Calculations on MoO₂(acac)(ads) on Mo(110) (acac: acetylacetonate) with rev-vdW-DF2 (remark: this method missed its lab check) yield a formation energy referenced to solid Mo and gas-phase CH₄, H₂O and H₂ of 0.49 eV.

With RPBE//r2SCAN+rVV10, we obtain for the reaction BH2* → BH* + H* (decomposition of an adsorbed fragment; the group's H moves to a surface Si atom that is three or more bonds from its site, and its B atom bonds to a surface Si atom that is two bonds from its site) at the two atoms of one dimer (Si-BH2 and Si-H) on otherwise clean Si(001)-2×1, strained by +3.0% in its plane (2.51 nm² cell) (remark: r2SCAN+rVV10 missed its lab check on barriers; a bare dimer is flat rather than buckled in some state; a spin crossing wasn't calculated; its electronic state is in doubt; on this stretched face a flat dimer may be lower; the surface rearranged as it relaxed) a reverse activation energy of 2.42 eV.

Calculations on the aqueous cleavage of the Si-O bond of Si(OSi(OH)3)F2-OSi(OH)3 (a cluster model of SiO2) by HF with H3O⁺ (associative mechanism, not the lowest pathway located, 3 additional explicit waters, preformed etchant complex at 1 mol/L) with ωB97M-V/SMD//B3LYP-D4 (remark: this method missed its lab check) yield a ΔG‡ at 25 °C (maximum rise in G from the reactants or any prior minimum) of 46.8 kJ mol⁻¹.

Calculations on the reaction Al(Me-amd)(CH3)2* → Al(Me-amd)(CH3)* + CH3* on Ru(0001) (Me-amd: N,N'-dimethylacetamidinate) with harmonic transition-state theory on r2SCAN+rVV10//rev-vdW-DF2 (remark: the same calculation in rev-vdW-DF2 missed its lab check on barriers; a bond is so stretched that an adsorbate may be little more than its pieces) yield a log10 of the forward rate constant in s⁻¹ at 200 °C of 11.4, a log10 of the forward rate constant in s⁻¹ at 300 °C of 11.6 and a log10 of the forward rate constant in s⁻¹ at 400 °C of 11.8.